At the r2SCAN meta-GGA level, PbO [Fm-3m, no. 225] shows a net spin moment of 0.0 μB/atom.

According to r2SCAN+rVV10, K3GaO3 [C2/m, no. 12] has a net spin moment of 0.0 μB/atom.

According to r2SCAN+rVV10, Ca2CO4 [Fddd, no. 70] has a net spin moment of 0.0 μB/atom.

According to r2SCAN+rVV10, TlInBr2 [R-3m, no. 166] has a net spin moment of 0.0 μB/atom.